First-principles data

When CdMg2SeS2 (P3m1, #156) is calculated with r²SCAN+rVV10, the E_form is -1.30 eV atom⁻¹.
When Rb2VO3 (Cmce) is calculated with r²SCAN+U, the E_form is -2.22 eV atom⁻¹.
When Ni2InGe (nickel indium germanide) (P21/m, #11) is calculated with DFT-r2SCAN, the E_form is -0.20 eV atom⁻¹.
When perovskite FeNaF3 is calculated with r²SCAN+U, the E_form is -2.72 eV atom⁻¹.